Simulation summary

With r2SCAN+rVV10, we obtain for a hexagonal wurtzite Al0.67Sc0.33N(0001) slab between the Ir-terminated (001) surfaces of two IrAl electrodes shorted together (8 cation planes thick, ordered alloy with zigzag chains of the rarer cation, CsCl-type IrAl strained to fit the film, abrupt single-domain model, polarized from bottom to top, with one N moved from the film's outermost layer into the electrode at the bottom interface, one per 83 Å², neutral cell, planes counted from the interface that the polarization points away from) (remark: not checked against measurements; the electrode is strained by up to 5.7%) a Fermi-level density of states of cation layer 7 of 0.016 per eV per cation and a Fermi-level density of states of cation layer 8 of 0.040 per eV per cation.
Calculations on an orthorhombic (Pca2_1) HfO2(001) ferroelectric capacitor with W(110) electrodes at zero bias (8 cation planes thick, bcc W strained to fit the film, abrupt single-domain model, polarization counted from cubic fluorite, with 1/2 H added for each outermost cation at its top interface, polarized toward the top interface, planes counted from the interface that the polarization points away from) with r2SCAN+rVV10 (remark: not checked against measurements) yield a Fermi-level density of states of cation layer 7 of 0.0072 per eV per cation and a Fermi-level density of states of cation layer 8 of 0.20 per eV per cation.
With r2SCAN+rVV10, we obtain for a shorted capacitor of polar (Pca21) Hf0.5Zr0.5O2 (001) between Pd(110) electrodes (8 cation planes thick, ordered alloy, fcc Pd strained to fit the film, abrupt single-domain model, polarization counted from cubic fluorite, polarized from bottom to top, with one O moved from the film's outermost layer into the electrode at the bottom interface, one per 79 Å², neutral cell, planes counted from the interface that the polarization points away from) (remark: not checked against measurements; an electrode reconstructed; the defect may be spread over several sites) a Fermi-level density of states of cation layer 7 of 0.0035 per eV per cation and a Fermi-level density of states of cation layer 8 of 0.042 per eV per cation.
Calculations on an MFM capacitor at 0 V (ferroelectric: tetragonal P4mm PbZr0.5Ti0.5O3 (001), both electrodes: Cr (001)) (17 cation planes thick, ending in PbO, ordered alloy, bcc Cr strained to fit the film, abrupt single-domain model, planes counted from the interface that the polarization points away from) with r2SCAN+rVV10 (remark: not checked against measurements) yield a Fermi-level density of states of cation layer 7 of 0.00049 per eV per cation, a Fermi-level density of states of cation layer 8 of 0.00019 per eV per cation, a Fermi-level density of states of cation layer 9 of 9.3e-05 per eV per cation, a Fermi-level density of states of cation layer 10 of 7.9e-05 per eV per cation, a Fermi-level density of states of cation layer 11 of 7.3e-05 per eV per cation and a Fermi-level density of states of cation layer 12 of 9.8e-05 per eV per cation.
With r2SCAN+rVV10, we obtain for a shorted metal-ferroelectric-metal structure of Pca2_1 Hf0.5Zr0.5O2(001) with Ti-terminated TiN(111) as top and bottom electrodes (8 cation planes thick, ordered alloy, rock-salt TiN strained to fit the film, abrupt single-domain model, polarization counted from cubic fluorite, with Sc in place of all the outermost cations and 1/2 O removed for each outermost cation at its top interface, polarized away from the top interface, planes counted from the interface that the polarization points away from) (remark: not checked against measurements; the film became distorted at an interface) a Fermi-level density of states of cation layer 7 of 0.037 per eV per cation and a Fermi-level density of states of cation layer 8 of 0.29 per eV per cation.
Calculations on a shorted capacitor of tetragonal (P4mm) PbZr0.5Ti0.5O3 (001) between V(001) electrodes (17 cation planes thick, ending in PbO, ordered alloy, bcc V strained to fit the film, single domain, planes counted from the interface that the polarization points away from) with r2SCAN+rVV10 (remark: not checked against measurements; the electrode is strained by up to 5.3%; an interface reacted) yield a Fermi-level density of states of cation layer 7 of 4.2e-06 per eV per cation, a Fermi-level density of states of cation layer 8 of 2.2e-06 per eV per cation, a Fermi-level density of states of cation layer 9 of 5.2e-06 per eV per cation, a Fermi-level density of states of cation layer 10 of 2.2e-06 per eV per cation, a Fermi-level density of states of cation layer 11 of 5e-05 per eV per cation and a Fermi-level density of states of cation layer 12 of 4e-05 per eV per cation.
Calculations on an orthorhombic (Pca2_1) ZrO2(001) ferroelectric capacitor with W(110) electrodes at zero bias (8 cation planes thick, bcc W strained to fit the film, abrupt single-domain model, polarization counted from cubic fluorite, with 1/2 O added for each outermost cation at its top interface, polarized away from the top interface, planes counted from the interface that the polarization points away from) with r2SCAN+rVV10 (remark: not checked against measurements) yield a Fermi-level density of states of cation layer 7 of 0.0080 per eV per cation and a Fermi-level density of states of cation layer 8 of 0.20 per eV per cation.
Calculations on a RuAl(110)/Pca2_1-Hf0.5Zr0.5O2(001)/RuAl(110) heterostructure under short-circuit boundary conditions (10 cation planes thick, ordered alloy, CsCl-type RuAl strained to fit the film, abrupt single-domain model, polarization counted from cubic fluorite, planes counted from the interface that the polarization points away from) with r2SCAN+rVV10 (remark: not checked against measurements) yield a Fermi-level density of states of cation layer 7 of 3.3e-05 per eV per cation, a Fermi-level density of states of cation layer 8 of 0.00042 per eV per cation, a Fermi-level density of states of cation layer 9 of 0.0046 per eV per cation and a Fermi-level density of states of cation layer 10 of 0.092 per eV per cation.
With r2SCAN+rVV10, we obtain for a shorted capacitor of wurtzite Al0.67Sc0.33N (0001) between Ti-ended TiN(111) electrodes (8 cation planes thick, ordered alloy with zigzag chains of the rarer cation, rock-salt TiN strained to fit the film, abrupt single-domain model, with Al in place of all the outermost cations at its top interface, polarized away from the top interface, planes counted from the interface that the polarization points away from) (remark: not checked against measurements; the electrode is strained by up to 5.6%) a Fermi-level density of states of cation layer 7 of 0.0072 per eV per cation and a Fermi-level density of states of cation layer 8 of 0.024 per eV per cation.
Calculations on the Al(111)/wz-Al0.86B0.14N(0001)/Al(111) heterostructure under short-circuit conditions (film thickness: 8 cation planes, alloy order: zigzag minority-cation chains, electrodes: fcc Al strained to the film, interfaces: abrupt, single domain, plane order: tail to head of P) with r2SCAN+rVV10 (remark: not checked against measurements; the electrode is strained by up to 5.2%; an electrode reconstructed) yield a Fermi-level density of states of cation layer 7 of 0.0037 per eV per cation and a Fermi-level density of states of cation layer 8 of 0.028 per eV per cation.
With r2SCAN+rVV10, we obtain for a shorted metal-ferroelectric-metal structure of Pca2_1 Hf0.5Zr0.5O2(001) with Ta-terminated TaN(111) as top and bottom electrodes (8 cation planes thick, ordered alloy, rock-salt TaN strained to fit the film, abrupt single-domain model, polarization counted from cubic fluorite, with 1/2 O added and 1/2 H added for each outermost cation at its top interface, polarized toward the top interface, planes counted from the interface that the polarization points away from) (remark: not checked against measurements; an electrode reconstructed) a Fermi-level density of states of cation layer 7 of 0.0044 per eV per cation and a Fermi-level density of states of cation layer 8 of 0.072 per eV per cation.
Calculations on the Pt(111)/wz-Al0.67Sc0.33N(0001)/Pt(111) heterostructure under short-circuit conditions (8 cation planes thick, ordered alloy with zigzag chains of the rarer cation, fcc Pt strained to fit the film, abrupt single-domain model, with Mo in place of the metal of the electrode's first plane at its top interface, polarized toward the top interface, planes counted from the interface that the polarization points away from) with r2SCAN+rVV10 (remark: not checked against measurements; an electrode reconstructed) yield a Fermi-level density of states of cation layer 7 of 0.0095 per eV per cation and a Fermi-level density of states of cation layer 8 of 0.041 per eV per cation.
Calculations on an MFM capacitor at 0 V (ferroelectric: tetragonal P4mm PbTiO3 (001), both electrodes: Al (001)) (16 cation planes thick, ending in TiO2 below and PbO above, fcc Al strained to fit the film, abrupt single-domain model, polarized away from the top interface, planes counted from the interface that the polarization points away from) with r2SCAN+rVV10 (remark: not checked against measurements; an electrode reconstructed) yield a Fermi-level density of states of cation layer 7 of 0.0016 per eV per cation, a Fermi-level density of states of cation layer 8 of 0.17 per eV per cation, a Fermi-level density of states of cation layer 9 of 0.0037 per eV per cation, a Fermi-level density of states of cation layer 10 of 0.42 per eV per cation, a Fermi-level density of states of cation layer 11 of 0.0058 per eV per cation and a Fermi-level density of states of cation layer 12 of 0.65 per eV per cation.